DFT results

With r2SCAN, we obtain for ErAuIn (P-62m) an elastic tensor component C11 of 163 GPa, an elastic tensor component C12 of 58.8 GPa, an elastic tensor component C13 of 86.0 GPa, an elastic tensor component C33 of 102 GPa and an elastic tensor component C44 of 66.1 GPa.
Calculations on C16H16CuN2O10 (P-1, No. 2) with r2SCAN+rVV10 yield a magnetic moment of 0.0 μB per atom.